Simulation summary

compound & space group & system & method & remark & result \\
\hline
bare WC(0001), ending in W & - & ordered monolayer of the carboxylic acid C11H5F17O2 (R-COOH → RCOO* + ½ H2, R = 1H,1H,2H,2H-perfluorodecyl), 3.42 molecules per nm², 1 per cell & rev-vdW-DF2 & this kind of calculation missed its lab check; such changes were mostly too negative; a carboxylate has bent over, and binds through its carbon too & work function difference (coated minus uncoated) 0.36 eV \\
amorphous Si2N2O surface bearing 1.7 NH2 groups, 3.4 OH groups and 3.4 NH groups per square nanometer & - & etch step (*N)(*O)2SiF + H2O(g) → (*O)2SiF(OH) + *NH (H2O breaking the Si-N back bond), bond cleavage at the Si initially bound to F (1.59 Å), O (1.62 Å), O (1.62 Å) and N (1.70 Å), the broken bond being 1.70 Å long, 1.18 nm² cell & rev-vdW-DF2//r2SCAN+rVV10 & r2SCAN+rVV10 missed its lab check on barriers; a lower path may exist; its edge-sharing tetrahedra may be unusually reactive; one patch of a glass that a learned potential made; one site of one small amorphous model; the path runs on past a lower adduct; the surface is metastable, as it has a lower form & E_a (from the adsorbed state) 1.57 eV; ΔE‡ measured from the separated reactants 0.77 eV; back-reaction barrier from an intermediate 1.14 eV \\
CdI2-type HfS2 & - & Re atom occupying a Hf lattice site, for atomic reservoirs at Δμ(Re) = 0 eV and Δμ(Hf) = 0 eV, zero being the pure element & r2SCAN+rVV10 with HSE06 band edges & not checked against measurements & energy of formation for net charge +2 with the electron chemical potential at the VBM 4.61 eV; energy of formation for net charge +1 with the electron chemical potential at the VBM 4.69 eV; energy of formation for net charge 0 with the electron chemical potential at the VBM 4.87 eV; energy of formation for net charge -1 with the electron chemical potential at the VBM 6.36 eV; energy of formation for net charge -2 with the electron chemical potential at the VBM 8.03 eV; formation energy ΔE_f with the Fermi level at the center of the bandgap 4.87 eV \\
hexagonal La2O3 & P-3m1 & Al atom occupying a La lattice site adjacent to an Al atom occupying a La lattice site, charge +1, spin 1/2, about C1 symmetry, nucleus: La with 7 O at 2.35 to 2.81 Å, 2.81 Å from the atom with the most spin, mean of 2 alike & hybrid DFT (HSE06) & the isotropic part lacks core polarization & smallest-magnitude principal value of the ¹³⁹La hyperfine tensor -9.51 MHz; ¹³⁹La A-tensor principal component (intermediate in magnitude) -10.7 MHz; ¹³⁹La A-tensor principal component (largest in magnitude) -13.3 MHz \\
monoclinic ZrO2 & P21/c & Te on O's site, charge +2, on the O site with 3 Zr at 2.05 to 2.16 Å, atom: O with 3 Zr at 2.14 to 2.30 Å and 1 Te at 2.20 Å, 2.2 Å from the defect & DFT (r2SCAN) & - & net Bader charge on O in the ground state -1.28 e; defect-induced change in the Bader charge on oxygen 0.02 e \\
bare (0001)-oriented Ru & - & band of the symmetric C-H stretch of CH3 bonded to N (4 modes per cell) at the reacting site after the step Ti(NMe2)4 → Ti(NMe2)3* + NMe2*, 1.0 nm² per periodic cell & rev-vdW-DF2 & not checked against measurements; the product may have lower forms & IR intensity per cell with the field normal to the surface 89 km/mol \\
additional Sn atom in organosilicate glass (SiCOH) containing one CH3 group for every three Si & - & charge q = 0, average of all cells & r2SCAN+rVV10 on r2SCAN geometries & not checked against measurements; the glass is a bond-switching model; an electronic state is unsure & migration energy barrier to a distance of 10 Å, referenced to the lowest site 2.06 eV \\
monoclinic HfO2 & P21/c & interstitial N adjacent to a Ti atom occupying a Hf lattice site, charge +2, spin 1/2, about C1 symmetry, nucleus: O with 1 N at 1.35 Å, 1 Ti at 2.18 Å and 2 Hf at 2.30 to 2.43 Å, 1.35 Å from the atom with the most spin & DD-PBE0 on HSE06 geometries & - & isotropic part of the ¹⁷O hyperfine tensor -15.4 MHz; axial component of the ¹⁷O hyperfine tensor, (A∥ − A_iso)/2 -25.7 MHz; oxygen-17 quadrupole coupling constant (QCC) -11.1 MHz; atomic spin population (Voronoi partitioning) 0.136 electrons \\